First-principles data

revM06 run on ThOF2 [#59] finished: calculated Eg^dir = 9.036 eV
HSE06 hybrid DFT run on InAl2P2Sb [#156], (0001) plane strained biaxially by +3.6%, remaining dimensions unchanged finished: calculated band-gap energy = 0.24 eV